Calculated properties

r²SCAN run on a-In–Ga–Zn–O with cation ratio In:Ga:Zn = 1:1:4, O atom (bonded to 1 In and 3 Zn; 2.58 Å from the defect) at an O vacancy holding one H (charge +1; as H on metal; the missing O was bonded to 1 In and 3 Zn; nearest metals Zn at 1.9 Å, Zn at 1.9 Å, Zn at 1.9 Å, In at 2.4 Å and Zn at 3.4 Å) (remark: such values missed their lab check; a learned potential made the glass) finished: quadrupole coupling C_Q of ¹⁷O = 1.73 MHz, field-gradient asymmetry η = 0.78
r2SCAN+rVV10 run on amorphous HfSiO4, one He atom, at one cell's bottleneck, in a ring of 4 Hf, 2 Si and 6 O atoms, centred 2 Å from the nearest atom of the undisturbed glass, closest contact He to O 2.29 Å, at the transition state (remark: a learned potential made the glass) finished: harmonic wavenumber of the guest with the glass held still (highest mode) = 490 cm-1, harmonic wavenumber of the guest with the glass held still (2nd highest mode) = 240 cm-1